{"formula": "LaVO4", "sg": "P21/c", "case": "Nb substituting for V, 1 in 4", "xc": "HSE06 hybrid DFT", "lattice constant a [Å]": 6.794, "lattice constant b [Å]": 7.318, "lattice constant c [Å]": 8.295, "mean distance from the doped site to its 4 nearest neighbours [Å]": 1.841, "change in volume per atom [%]": 1.729}
{"formula": "hexagonal Ta₃V₇Ge₆", "sg": "P6̄2m", "case": "In_{Ge} center (next to 2 Ge, 2 Ta and 7 V), on 1 of 12 sublattice sites", "xc": "r2SCAN meta-GGA", "lattice constant a [Å]": 7.434, "lattice constant c [Å]": 4.968, "mean distance from the doped site to its 11 nearest neighbours [Å]": 2.759, "change in volume per atom [%]": 1.529}
{"formula": "rhombohedral Ca₂HgI₄", "sg": "R3̄m", "xc": "rVV10", "lattice constant a [Å]": 4.456, "lattice constant c [Å]": 49.24}
{"formula": "rhombohedral MgCN₂", "sg": "R3̄m", "case": "Pb_{Mg} center, doped with 12.5% lead", "xc": "HSE06 hybrid DFT", "lattice constant a [Å]": 3.375, "lattice constant c [Å]": 14.22, "mean distance from the doped site to its 6 nearest neighbours [Å]": 2.491, "change in volume per atom [%]": 7.125}
{"formula": "triclinic In₂AlNP₂", "sg": "P1", "case": "S_{N} center (next to 4 In), on 1 of 4 sublattice sites", "xc": "r2SCAN meta-GGA", "lattice constant a [Å]": 3.945, "lattice constant b [Å]": 6.763, "lattice constant c [Å]": 10.33, "mean distance from the doped site to its 4 nearest neighbours [Å]": 2.615, "change in volume per atom [%]": 4.843}
{"formula": "tetragonal Cr₂B", "sg": "I4/mcm", "xc": "r2SCAN meta-GGA", "lattice constant a [Å]": 5.109, "lattice constant c [Å]": 4.244, "experimental value": "a = 5.18, c = 4.316 Å (CuAl2 type)"}
{"formula": "rhombohedral Ca₂ZrPbO₆", "sg": "R3", "case": "S_{O} center (site 1 of 2), on 1 of 24 sublattice sites", "xc": "HSE06 hybrid DFT", "lattice constant a [Å]": 5.751, "lattice constant c [Å]": 14.68, "mean distance from the doped site to its 4 nearest neighbours [Å]": 2.542, "change in volume per atom [%]": 2.762}
{"formula": "orthorhombic In₄AlP₄As", "sg": "Imm2", "case": "Sn_{In} center (site 3 of 4), on 1 of 12 sublattice sites", "xc": "r2SCAN meta-GGA", "lattice constant a [Å]": 4.150, "lattice constant b [Å]": 4.156, "lattice constant c [Å]": 29.44, "mean distance from the doped site to its 4 nearest neighbours [Å]": 2.605, "change in volume per atom [%]": 1.053}
{"formula": "trigonal Ba₃RuCu₂O₉", "sg": "P3̄m1", "xc": "r2SCAN meta-GGA", "lattice constant a [Å]": 5.630, "lattice constant c [Å]": 6.976}
{"formula": "monoclinic Ta₃RuSe₈", "sg": "Cm", "case": "Bi_{Se} center (site 3 of 4), on 1 of 16 sublattice sites", "xc": "r2SCAN+rVV10", "lattice constant a [Å]": 6.733, "lattice constant b [Å]": 26.62, "lattice constant c [Å]": 3.443, "mean distance from the doped site to its 3 nearest neighbours [Å]": 2.987, "change in volume per atom [%]": 2.748}
{"formula": "wurtzite-derived BeSiN₂", "case": "Pd_{Be} center, on 1 of 8 sublattice sites", "xc": "HSE06 hybrid DFT", "lattice constant a [Å]": 5.016, "lattice constant b [Å]": 5.871, "lattice constant c [Å]": 4.715, "mean distance from the doped site to its 4 nearest neighbours [Å]": 2.085, "change in volume per atom [%]": 4.793}
{"formula": "rhombohedral ZnBi₂MnO₆", "sg": "R3", "xc": "HSE06 hybrid DFT", "lattice constant a [Å]": 5.534, "lattice constant c [Å]": 13.73}
{"formula": "hexagonal SrCaPt₈B₂", "sg": "P6/mmm", "case": "C_{B} center, doped with 16.7% carbon", "xc": "r2SCAN meta-GGA", "lattice constant a [Å]": 5.505, "lattice constant c [Å]": 7.506, "mean distance from the doped site to its 6 nearest neighbours [Å]": 2.151, "change in volume per atom [%]": -0.213}
{"formula": "chalcopyrite CdSnAs₂", "case": "Se_{Cd} center, on 1 of 8 sublattice sites", "xc": "r2SCAN meta-GGA", "remark": "doubtful: the k-mesh, or the interpolation on it, may be too coarse", "lattice constant a [Å]": 6.213, "lattice constant c [Å]": 11.84}
{"formula": "orthorhombic ordered Sb₂Se₀.₅Te₂.₅", "sg": "Imm2", "xc": "r2SCAN meta-GGA", "lattice constant a [Å]": 4.370, "lattice constant b [Å]": 6.256, "lattice constant c [Å]": 22.61}
{"formula": "hexagonal Sc₆IrSe₂", "sg": "P6̄2m", "xc": "r2SCAN meta-GGA", "lattice constant a [Å]": 7.469, "lattice constant c [Å]": 3.758, "density [g/cm³]": 5.669, "mean distance to the nearest neighbour [Å]": 2.800, "mean distance from Se to its 9 nearest neighbours [Å]": 2.924}